compound  symmetry  case  theory  surface energy per unit area [J/m^2]
GaCu2PdSc4  R-3m, no. 166  (10-10) face, 5.3 Å thick film  r2SCAN  1.52